Computed values

Within GW (G₀W₀@r²SCAN), Ga3AlP4 (I-42m) is found to have a computed least direct gap of 2.50 eV, a quasiparticle weight at valence top of 0.78, a quasiparticle weight at conduction bottom of 0.80, a computed band gap with spin-orbit coupling of 2.43 eV and a computed least direct gap with spin-orbit coupling of 2.47 eV. Within r²SCAN+U, NiGdKO<sub>3</sub> (Cmcm) is found to have a computed least direct gap of 2.33 eV. C18H24Br4I2S8 (C2/m) was studied in r²SCAN+SOC, where its valence spin splitting equals 0.00 meV, its valence spin splitting coefficient α equals 0.00 eV Å, its conduction spin splitting equals 0.00 meV and its conduction spin splitting coefficient α equals 0.00 eV Å. Bi<sub>2</sub>PtTi<sub>6</sub> (P-62m) was studied in r2SCAN meta-GGA, where its elastic constant (C11) equals 175 GPa, its elastic constant (C12) equals 104 GPa, its elastic constant (C13) equals 74.7 GPa, its elastic constant (C33) equals 123 GPa and its elastic constant (C44) equals 62.9 GPa. Within r2SCAN meta-GGA, IrGdH<sub>6</sub> (R-3m) is found to have a nearest neighbours (Ir–H) of 1.65 Å and a nearest neighbours (Gd–H) of 2.48 Å. Within r2SCAN meta-GGA, Rh<sub>2</sub>CoTi<sub>3</sub> (P4/mmm) is found to have a nearest neighbours (Ti–Co) of 2.60 Å and a nearest neighbours (Ti–Rh) of 2.66 Å. YTl<sub>3</sub>Sb<sub>2</sub>S<sub>6</sub> (C2/m) was studied in r²SCAN+SOC, where its r2SCAN gap with the coupling equals 0.93 eV. Within r²SCAN+U, CsFe2P5O16 (Pc) is found to have a bulk over shear modulus of 1.48, a longitudinal sound speed of 5.52 km/s, a transverse sound speed of 3.29 km/s, a mean sound speed of 3.65 km/s, a Debye temperature of 448 K and a minimum lattice thermal conductivity of 1.1 W/(m K). RhPdPtSn (Pmmm) was studied in r2SCAN meta-GGA, where its shear modulus equals 70.8 GPa, its Young's modulus equals 190 GPa, its Poisson ratio equals 0.34, its density equals 13.8 g/cm³, its hydrostatic bulk modulus equals 203 GPa and its universal anisotropy index equals 0.19. Within r²SCAN+rVV10, C16H19BrO2S (P-1) is found to have a mean Bader charge (C) of 0.04 e, a mean Bader charge (H) of 0.03 e, a mean Bader charge (O) of -1.24 e, a mean Bader charge (S) of 1.35 e and a mean Bader charge (Br) of -0.10 e. Within r²SCAN+rVV10, Tl2HgPuS4 (P2/m) is found to have an electron density of states mass of 9.5 m_e, an effective density of conduction states at 300 K of 7.4e+20 per cm³, a distance to the next conduction band of its spin of 0.02 eV, a hole mass of 0.56 m_e, a hole density of states mass of 1.3 m_e and an effective density of valence states at 300 K of 3.7e+19 per cm³. Cu(AsF6)2 (P-1) was studied in r²SCAN+rVV10, where its shear modulus equals 16.8 GPa, its Young's modulus equals 42.2 GPa, its Poisson ratio equals 0.25, its density equals 4.17 g/cm³, its hydrostatic bulk modulus equals 26.8 GPa and its universal anisotropy index equals 0.99. Sr2YPaP4 (P2/m) was studied in r²SCAN+rVV10, where its volume equals 26 Å³ per atom. In<sub>2</sub>NiNa<sub>3</sub>O<sub>6</sub> (C2/m) was studied in r²SCAN+U, where its distance to the next valence band of its spin equals 0.51 eV. Tm<sub>2</sub>DyTl<sub>3</sub>Se<sub>6</sub> (C2/m) was studied in HSE06 hybrid DFT (remark: 4f levels left out), where its computed least direct gap equals 2.12 eV, its computed band gap with spin-orbit coupling equals 1.49 eV and its computed least direct gap with spin-orbit coupling equals 1.88 eV. Within r2SCAN meta-GGA, Ni<sub>6</sub>MgY<sub>12</sub> (Im-3) is found to have a highest NQR line (Ni) of 12.3 MHz. Within r2SCAN meta-GGA, La<sub>7</sub>Sr (Immm) is found to have a mean Bader charge (Sr) of 0.98 e and a mean Bader charge (La) of -0.14 e. Within r2SCAN meta-GGA, PdNi<sub>4</sub>La<sub>2</sub>P<sub>3</sub> (P-4m2) is found to have a reflectance (450 nm) of 46 %, a reflectance (550 nm) of 46 %, a reflectance (633 nm) of 49 % and a reflectance (650 nm) of 50 %. Ca2Mn2O5 (Ima2) was studied in r²SCAN+U, where its magnetisation equals 0.85 T and its spin polarisation at Fermi level equals 100 %. Within r2SCAN meta-GGA, PtTaTi<sub>2</sub>N (P4/mmm) is found to have an interband ε2 (3 eV) of 11 and an interband ε2 (5 eV) of 9.3. Within r2SCAN meta-GGA, PdSrGeN (P4/nmm) is found to have a reflectance (450 nm) of 31 %, a reflectance (550 nm) of 31 %, a reflectance (633 nm) of 36 % and a reflectance (650 nm) of 37 %. Within r²SCAN+U+rVV10, Rb3Mn2Br5Cl2 (I4/mmm) is found to have an energy above hull of 36 meV/atom and a density of 3.69 g/cm³. AgNi<sub>3</sub>Sr<sub>2</sub>As<sub>4</sub> (P-4m2) was studied in r2SCAN meta-GGA, where its colour CIELAB (L*) equals 68, its colour CIELAB (a*) equals 17, its colour CIELAB (b*) equals 16 and its colour CIELAB (C*) equals 23. Within r2SCAN meta-GGA, Ni2Pd6Zn (Fmmm) is found to have a states at the Fermi level of 0.79 per eV per atom.